Simulation summary

Within hybrid DFT (HSE06), Fe6Ga2B in P-62m, no. 189 (remark: doubtful) is found to have a formation energy of -0.1 eV per atom. Cd6MgMnS4Se4 in P2/m, no. 10 was studied in DFT (r2SCAN), where its volume equals 21 Å³ per atom. Y3Rh4In7 in P-1, no. 2 was studied in hybrid DFT (HSE06), where its density of states within about 0.4 eV of the Fermi level equals 0.439 states/eV per atom. A free-standing 2D crystal of Mo4Se7S in R3m, no. 160 (1L) was studied in HSEsol, where its theoretical smallest direct gap equals 2.020 eV. YbPt3 in Pm-3m, no. 221 was studied in DFT (r2SCAN) (remark: doubtful), where its density of states within about 0.4 eV of the Fermi level equals 4.167 states/eV per atom, its shear modulus (Hill average) equals 68.66 GPa, its Young's modulus (Hill average) equals 183.0 GPa, its Poisson's ratio (Hill average) equals 0.333, its longitudinal speed of sound in a polycrystal equals 3.831 km/s and its transverse speed of sound in a polycrystal equals 1.918 km/s. Within DFT (r2SCAN), a Pt_Ni center (site 1 of 2) in Cs4CdNi3F12 in R-3m, no. 166 (1 in every 6 substituted) is found to have a net spin moment of the cell of 8 μB and a largest spin moment on one atom of 1.750 μB. Within DFT (r2SCAN), a neutral Rb vacancy in RbMgBi in P4/nmm (24-atom cell) is found to have a mean outward shift of the defect site's first shell of neighbours of -0.025 Å and a largest shift of a host atom of 0.134 Å. W2TiHf2N5 in Imm2, no. 44 was studied in DFT (r2SCAN), where its density of states within about 0.4 eV of the Fermi level equals 0.332 states/eV per atom. Within DFT-PBEsol, Ag2In2STe3 in C2, no. 5 is found to have a bulk modulus of 47 GPa. TaW3S4Se4 in Cm, no. 8 was studied in r²SCAN+D3(BJ), where its density of states within about 0.4 eV of the Fermi level equals 0.253 states/eV per atom. Within hybrid DFT (HSE06), Ba2As5P in Cm, no. 8 is found to have a mean distance from P to its 2 nearest neighbours of 2.308 Å and a mean distance from As to its 2 nearest neighbours of 2.394 Å. Within DFT-PBEsol, the (001) surface plane of Mn6FeCo5 in Immm, no. 71 (17.8 Å thick) is found to have a mean distance to the nearest neighbour of 2.389 Å, a distance between the film's outermost nuclei of 15.94 Å and a shortest distance between two atoms of 2.299 Å.